| formula | symmetry | functional | remark | energy of formation [eV per atom] | measured |
|---|---|---|---|---|---|
| CdAl2C | P63/mmc | MACE-MPA-0 (machine-learned potential) | - | 0.0 | - |
| monoclinic K3NaAu2As2 | Pm | DFT-LDA | doubtful: it includes the strain energy of another functional's geometry | -0.5 | - |
| In2NSb | P3m1 | DFT-LDA | doubtful: it includes the strain energy of another functional's geometry | 0.0 | - |
| monoclinic PbGeAl2F10 | C2 | DFT (PBEsol) | - | -2.9 | - |
| monoclinic Ba4PtTeI2 | P2/m | mBEEF | doubtful: it includes the strain energy of another functional's geometry | -1.6 | - |
| LaGdH2I4 | C2/m | r2SCAN+D3(BJ) | - | -1.6 | - |
| hexagonal Y2Ru6Al3B | P-6m2 | DFT-LDA | doubtful: it includes the strain energy of another functional's geometry | -0.3 | - |
| triclinic C6H4F4Br2N2 | P-1 | PET-MAD-S 1.6+D3(BJ) (machine-learned potential) | - | -0.5 | - |
| ScPtPd2 | P4/mmm | DFT (r2SCAN) | - | -1.0 | - |
| rhombohedral MnGe3Te4 | R-3m | DFT-LDA | doubtful: it includes the strain energy of another functional's geometry | 0.0 | - |
| rhombohedral YLuO3 | R-3c | SCAN | - | -3.8 | - |
| tetragonal La4Si2O | I4/mmm | BEEF-vdW | doubtful: it includes the strain energy of another functional's geometry | -1.2 | - |
| Ti2Re2S7Te | Pm | r2SCAN+rVV10 | doubtful: it includes the strain energy of another functional's geometry | -1.0 | - |
| cubic SbTe | Fm-3m | SCAN | - | 0.0 | - |
| cubic Ca2Pd6B | Fm-3m | DFT (PBEsol) | - | -0.7 | - |
| monoclinic Pb5CdSn2Te8 | Cm | DFT (PBEsol) | - | -0.3 | - |
| cubic Li2MgSi | F-43m | DFT (r2SCAN) | - | -0.3 | - |
| hexagonal titanium disulfide (TiS2) | P63/mmc | r2SCAN+rVV10 | doubtful: it includes the strain energy of another functional's geometry | -1.4 | TiS2 (α, P-3m1): formation enthalpy = -97.3 kcal/mol (298 K) |
| Ni2Pt2Al5Si3 | Fmm2 | DFT-LDA | doubtful: it includes the strain energy of another functional's geometry | -0.7 | - |
| orthorhombic Ru2Co3Ga | Cmmm | r2SCAN-L | doubtful: it includes the strain energy of another functional's geometry | 0.1 | - |
| orthorhombic TiO3 | Cmcm | DFT-LDA | - | -2.6 | - |
| monoclinic MnAu3Al | P21/m | DFT (PBEsol) | - | -0.2 | - |
| trigonal Cd2Hg2SeTe3 | P3m1 | vdW-DF3-opt2 | - | -0.2 | - |
| orthorhombic Ta6W5Al | Immm | hybrid DFT (HSE06) | - | -0.1 | - |
| trigonal Eu2MgH6 | P-3m1 | DFT (PBEsol) | - | -0.5 | - |
| orthorhombic NaZn2AlSe4 | Aem2 | DFT (PBEsol) | - | -0.8 | - |
| orthorhombic Cu2HgPbS2Te2 | Fmm2 | PET-OMAD-S (machine-learned potential) | - | -0.1 | - |
| cubic strontium molybdate(IV) | Pm-3m | rMS-RPBEl | - | -2.2 | formation enthalpy = -306 kcal/mol (298 K) |
| RhCu2Al3 | P-3m1 | DFT-LDA | - | -0.5 | - |
| Sr2CN2H2 | P-3m1 | hybrid DFT (HSE06) | - | -0.8 | - |
| rhombohedral MgCdScN | R3m | DFT-LDA | doubtful: it includes the strain energy of another functional's geometry | -0.3 | - |
| hexagonal Ti6PdSe2 | P-62m | DFT (PBEsol) | - | -0.7 | - |